Computed values

According to DFT-PBEsol, a (110)-oriented surface of anatase-type tin dioxide (t_film = 4.3 Å) has a surface formation energy of 1.53 J/m^2. At the DFT-PBE level, a (010)-oriented surface of VCoSi in Pnma (t_film = 7.0 Å) shows a surface formation energy of 3.06 J/m^2. At the DFT-PBEsol level, a (100)-oriented surface of MnP-type palladium monosilicide in Pnma (t_film = 8.3 Å) shows a surface formation energy of 1.81 J/m^2. According to PBE+D3(BJ), a (0001)-oriented surface of A-type lutetia in P3̄m1 (t_film = 5.8 Å) (remark: doubtful: it includes the strain energy of another functional's geometry) has a surface formation energy of 1.02 J/m^2.